## Si(100)-(2×1), with one F on each dimer atom, etch step (*Ge)(*Si)(*SiF)SiF + HF(g) → (*Si)(*SiF)SiF2 + *GeH (HF breaking the Si-Ge back bond; Ge in place of one of the site's Si neighbours), 1.18 nm² cell
r2SCAN+rVV10 results
zero-point correction to the activation barrier (from the adsorbed state): -0.08 eV
zero-point correction to the transition-state energy (relative to the separated reactants): -0.03 eV
zero-point correction to the adsorption energy before reaction: 0.05 eV
zero-point correction to the reaction energy (from the separated reactants to the product): 0.01 eV

## amorphous SiO2, one Ne atom, at one cell's lowest site, centred 3.02 Å from the nearest atom of the undisturbed glass, closest contact Ne to O 3.04 Å
rev-vdW-DF2 on r2SCAN+rVV10 geometries results
remark: not checked against measurements; a learned potential made the glass
solution energy (from the free gas, negative if bound): -0.11 eV

## gaseous WCl5(NCMe), name: (acetonitrile)pentachlorotungsten
binary-encounter-Bethe (BEB) theory on Hartree-Fock orbitals with an ωB97M-V threshold results
remark: not checked against measurements; its ionization threshold is unsure; Hartree-Fock's electronic state may differ from DFT's
electron-impact ionization rate coefficient (Maxwellian electrons, kT = 2 eV): 5e-16 m³/s
electron-impact ionization rate coefficient (Maxwellian electrons, kT = 3 eV): 4.4e-15 m³/s
electron-impact ionization rate coefficient (Maxwellian electrons, kT = 5 eV): 3.1e-14 m³/s
electron-impact ionization rate coefficient (Maxwellian electrons, kT = 10 eV): 1.7e-13 m³/s

## intermediate in the gas-phase formation of MoO2FI and AlFI2 from MoO2F2 and AlI3 via ligand exchange, S = 0, new bonds formed and old bonds not yet broken
PW6B95-D3(BJ)//ωB97X-D3(BJ) results
remark: not checked against measurements
enthalpy at 298 K relative to the separated reactants: -102.2 kJ/mol